Calculated properties

We ran PET-MAD-S 1.6 (machine-learned potential) on BeCdSeTe (No. 25) ((100) in-plane biaxial strain of +1%) and found that its V/N is 26 Å³ per atom. When PbSn5Te6 (C2/m) is calculated with MACE-MPA-0 (machine-learned potential), the GH is 20.48 GPa, the isotropic Young's modulus in the Voigt–Reuss–Hill (VRH) scheme is 51.98 GPa, the polycrystalline Poisson's ratio ν (Hill average) is 0.269, the polycrystalline longitudinal elastic wave velocity vl is 3.151 km s⁻¹, the S-wave velocity of the polycrystalline material is 1.772 km s⁻¹ and the elastic Debye temperature θD is 182.6 K. When Al₂CoY (No. 63) (ε_[100] = +1%, uniaxial) is calculated with PET-OMat-S (machine-learned potential), the V/N is 18 Å³ per atom. We ran HSE06 on barium zincate (BaZnO₂) (No. 63) ((001) in-plane biaxial strain of -1.5%) and found that its calculated minimum vertical band gap is 4.054 eV, its E_strained − E_unstrained is 5.017 meV atom⁻¹ and its mean in-plane stress σ∥ (positive = tensile) is -3.593 GPa.